Computed values

Compound	Space group	Case	Method	Result
InAu2Sb	Pmmn	Pb atom occupying an In lattice site, Pb doping level: 25%	DFT-PBEsol	mean density of states in a window of roughly ±0.4 eV centred on EF 0.391 states/eV per atom
Ti4Nb4Ir	I4/mmm	(110) surface, 13.6 Å film	DFT-PBEsol	E_surf 2.29 J/m2